- cubic Zr4BN3(100) surface (Pm-3m), sites: 1: RPA, on RPBE's structures H adsorption energy (RPA) -0.31 eV
- Sr3Pd3In (Cmcm), (001) surface: RPA, on RPBE's structures H adsorption energy (RPA) -0.61 eV
- monoclinic PdAl3(10-1) surface (P21/m): RPA, on RPBE's structures (remark: relaxed again into space group Cmcm) H adsorption energy (RPA) 0.07 eV, adsorption energy of CO in the random phase approximation -0.19 eV, adsorption energy difference (H minus CO) in the random phase approximation 0.27 eV